Calculated properties

We ran optB86b-vdW on a neutral $\mathrm{V_{N}}$ center (site 3 of 3) in Ti$_3$HfCN$_3$ (space group R3m, #160) (32-atom cell, from the pure elements) (remark: doubtful: it includes the strain energy of another functional's geometry) and found that its formation energy is 3.06 eV.
We ran DFT (LDA) on a neutral $\mathrm{V_{O}}$ center (next to 1 Al and 1 Ta) in Sr$_3$Al$_3$Si$_2$TaO$_{14}$ (space group P321, #150) (46-atom cell, from the pure elements) (remark: doubtful: it includes the strain energy of another functional's geometry) and found that its formation energy is 6.85 eV.
When ZrIn2N3 (space group Immm) is calculated with DFT-PBE, the density is 7.425 g/cm3, the ⟨d$_{NN}$⟩ is 2.315 Å, the a is 3.362 Å, the cell length b is 4.700 Å, the c is 10.27 Å and the mean interatomic distance between zirconium and its 6 nearest neighbouring atoms is 2.300 Å.
When a Hf$_3$WO$_8$(100) slab (space group Cmmm, #65) (3.4 Å film) is calculated with DFT-PBE, the ⟨d$_{NN}$⟩ is 1.994 Å, the geometric slab thickness excluding atomic radii is 2.585 Å and the shortest interatomic distance is 1.929 Å.
Experimentally, the (110) surface of InSb (F-43m) has an ionisation energy of 4.84 eV (single crystal, (110) face, 1x1 surface). When the (110) surface of zinc-blende InSb (space group F-43m) (14.1 Å film) is calculated with DFT-r2SCAN, the VBM depth below vacuum is 4.75 eV.
We ran PBE0 on a $\mathrm{Te_{Br}}$ center in Cs$_2$SnBr$_2$I$_4$ (space group I4/mmm, #139) (1 in 8) and found that its theoretical energy of the lowest unoccupied state relative to the highest occupied state is 0.599 eV and its maximum local spin moment is 0.918 Bohr magnetons.
We ran DFT-PBEsol on an ordered Zr$_{0.5}$Ti$_{0.5}$N(010) slab (space group C2/m, #12) (14.0 Å film) and found that its electron work function is 2.83 eV.
When a SnGeSi(010) slab (space group Cm, #8) (8.3 Å film, hydrogen-capped) is calculated with DFT-HSE06, the theoretical minimum vertical band gap is 1.903 eV.
When SnSi5 (space group Imm2) is calculated with DFT-PBEsol, the ΔE$_f$ is 0.07 eV/atom.
We ran DFT (LDA) on the (010) surface of CsHClF (space group Ima2) (10.3 Å film) and found that its VBM depth below vacuum is 6.71 eV.
When a Li$_2$AgAl(110) slab (space group F-43m, #216) (11.0 Å film) is calculated with rSCAN (remark: doubtful: it includes the strain energy of another functional's geometry), the E$_{surf}$ is 0.90 J m⁻².
When a neutral $\mathrm{V_{O}}$ center (site 1 of 3) in orthorhombic Ba$_2$SiO$_4$ (28-atom cell, from the pure elements) is calculated with MACE-MPA-0 (machine-learned potential), the formation energy is 5.73 eV.
We ran DFT-PBEsol on a (11-20) film of GaAlN2 (about 8 Å thick) and found that its a is 5.100 Å, its cell length b is 5.453 Å, its ⟨d$_{NN}$⟩ is 1.861 Å and its thickness t measured between outermost atomic centres is 6.394 Å.
When TiGe$_2$SiO$_8$ (space group Pmmn, #59) is calculated with DFT-PBEsol, the cell volume per atom is 9.3 Å^3/atom.
When an ordered Ge$_{0.5}$Si$_{0.5}$O$_2$(010) slab (space group Cmmm, #65) (9.2 Å film) is calculated with MS2, the VBM depth below vacuum is 7.74 eV.
We ran HSE06@PBE on CaMgO$_4$ (space group P2$_1$/c, #14) and found that its theoretical band gap E$_g$ is 5.78 eV.